Q: What does r²SCAN give for W diffusing along the Σ11 (113)[1-10] STGB of fcc Rh (remark: this method missed its lab check)?
A: The segregation energy from the energetically most favorable site in bulk rhodium (negative if exothermic) is 0.00 eV.